DFT results

MnS (P4/nmm), external pressure of 2 GPa by AM05 -> density of states within about 0.2 eV of the Fermi level 0.732 states/eV per atom, mean Fermi velocity 2.613 10⁵ m/s, spin polarisation near the Fermi level -19.45 %, largest spin moment on one atom 1.173 μB [expt.: MnS (α, Fm-3m) at ambient pressure: ordered moment 5 μB (for Mn, low temperature, neutron diffraction)]
Mo2Nb (P-3m1) by DFT-r2SCAN -> density of states within about 0.2 eV of the Fermi level 0.517 states/eV per atom
CuAuZn2Ge2 (R3m), -2% uniaxial strain along [0001] by DFT-PBEsol -> density of states within about 0.2 eV of the Fermi level 0.303 states/eV per atom, energy relative to the unstrained cell 1.843 meV/atom, uniaxial stress, positive in tension -1.635 GPa
HfTaNb2N4 (P2/m), at 2.5 GPa by DFT-PBEsol -> density of states within about 0.2 eV of the Fermi level 0.388 states/eV per atom